Simulation summary

Crystal & Space group & Case & Theory & Cell length a [Å] & Lattice constant b [Å] & Lattice parameter c [Å] & Crystal density [g/cm3] & avg. NN distance r$_{NN}$ [Å] & Minimum first-shell distance around Ge [Å] \\
\hline
CdPbGeO4 & Pmc21 & -0.8% biaxial strain in the (100) plane & r2SCAN & 3.314 & 9.848 & 5.931 & 7.827 & 2.083 & 1.887 \\